crystal; space group; functional; density [g/cm³]; energy above competing phases [meV/atom]; cohesive energy [eV/atom]
CsCu3O2; P-3m1; DFT-r2SCAN; 4.68; -15; 3.83